Computed values

1. VNi2Be (P63/mmc), (10-10) slab, treated as non-magnetic: DFT-PBEsol surface formation energy 2.7 J/m^2